Calculated properties

1. bare monoclinic HfO2(-111), one impact of a neutral 25 eV Ne atom, incident along the normal, on a line that passes 0.80 Å from O 1.2 Å below the top and 1.59 Å from Hf 1.2 Å below the top, slab at 0 K, at the moment of the greatest force on the projectile: r2SCAN molecular dynamics (remark: one trajectory, not a mean) force acting on the projectile 31.7 eV/Å, internuclear distance between the projectile and the closest O atom 1.43 Å, projectile depth d below the host's uppermost atom (d < 0 above it) 0.28 Å, kinetic energy (KE) of the impinging particle 10.04 eV
2. β-Si3N4(0001) with 6.0 NH2/nm² and 6.0 NH/nm² after substituting Cl for 6.0 NH2/nm², one impact of a neutral 25 eV Ar atom, θi = 0°, b = 0.08 Å from H at +0.7 Å and 0.49 Å from N at −0.1 Å relative to the top, T_slab = 0 K, at max force on the projectile: r2SCAN molecular dynamics (remark: one trajectory, not a mean) force acting on the projectile 16.0 eV/Å, internuclear distance between the projectile and the closest N atom 1.85 Å, projectile depth d below the host's uppermost atom (d < 0 above it) -1.17 Å, kinetic energy (KE) of the impinging particle 7.78 eV
3. clean (0001)-oriented ruthenium surface, one impact of a neutral 35 eV Ar atom, incidence along the surface normal, lateral distance 0.77 Å to an Ru at the top and 1.30 Å to an Ru 2.0 Å below the top, slab temperature 0 K, at peak projectile force: r2SCAN molecular dynamics (remark: one trajectory, not a mean) force acting on the projectile 73.8 eV/Å, internuclear distance between the projectile and the closest Ru atom 1.47 Å, projectile depth d below the host's uppermost atom (d < 0 above it) -1.09 Å, kinetic energy (KE) of the impinging particle 10.01 eV
4. monolayer of WSe2, one impact of a neutral 25 eV H atom, incident along the normal, on a line that passes 0.51 Å from Se at the top and 1.48 Å from W 1.7 Å below the top, slab at 0 K, at the moment of the greatest force on the projectile: r2SCAN molecular dynamics (remark: the pseudopotentials make the closest collision's repulsion too low; one trajectory, not a mean) force acting on the projectile 110.8 eV/Å, internuclear distance between the projectile and the closest Se atom 0.74 Å, projectile depth d below the host's uppermost atom (d < 0 above it) -0.24 Å, kinetic energy (KE) of the impinging particle 0.91 eV
5. Si(111):H (one H per top Si atom) after exchange of 7.8 H per nm² for F, one impact of a neutral 50 eV Ar atom, normal incidence, impact parameter 1.72 Å to F (1.6 Å above the top) and 1.72 Å to Si (at the top), slab at 0 K, at the instant of peak force on the projectile: r2SCAN molecular dynamics (remark: one trajectory, not a mean) force acting on the projectile 69.2 eV/Å, internuclear distance between the projectile and the closest Si atom 1.39 Å, kinetic energy (KE) of the impinging particle 12.83 eV
6. clean (110)-oriented tungsten surface, one impact of a neutral 25 eV Kr atom, impact along the surface normal, target point offset 0.1 Å from the highest W, initial lateral distances 0.10 Å to top W and 1.48 Å to subsurface W (2.1 Å deep), substrate temperature 0 K, at the time of maximum force on the incident particle: r2SCAN molecular dynamics (remark: one trajectory, not a mean) force acting on the projectile 66.4 eV/Å, internuclear distance between the projectile and the closest W atom 1.66 Å, projectile depth d below the host's uppermost atom (d < 0 above it) -1.55 Å, kinetic energy (KE) of the impinging particle 1.45 eV
7. bare TiN(100), one impact of a neutral 50 eV Ar atom, incident along the normal, aimed at a point 0.1 Å from the middle of the widest gap between the top atoms, on a line that passes 1.40 Å from N at the top and 1.58 Å from N at the top, slab at 0 K, at the moment of the greatest force on the projectile: r2SCAN molecular dynamics (remark: one trajectory, not a mean) force acting on the projectile 27.5 eV/Å, internuclear distance between the projectile and the closest Ti atom 1.69 Å, projectile depth d below the host's uppermost atom (d < 0 above it) -0.59 Å, kinetic energy (KE) of the impinging particle 25.15 eV
8. amorphous SiO2 with 1.4 free OH groups per nm², one impact of a neutral 25 eV Xe atom, incidence along the surface normal, lateral distance 0.34 Å to the O atom 0.6 Å below the top and 1.46 Å to the Si atom 1.2 Å below the top, slab temperature 0 K, at peak projectile force: r2SCAN molecular dynamics (remark: one trajectory, not a mean; a learned potential made the glass) force acting on the projectile 11.7 eV/Å, internuclear distance between the projectile and the closest O atom 2.11 Å, projectile depth d below the host's uppermost atom (d < 0 above it) -0.97 Å